First-principles data

- Ba2AgTeO6 (space group I4/m): DFT (r2SCAN) shear modulus 39 GPa, Young's modulus E 105 GPa